PbSi2Ge3 in P3m1 (on the lattice of SnSi2Ge3) was studied in PBE, where its mean distance to the nearest neighbour equals 2.442 Å and its mean distance from the Pb site to its 4 nearest neighbours equals 2.653 Å.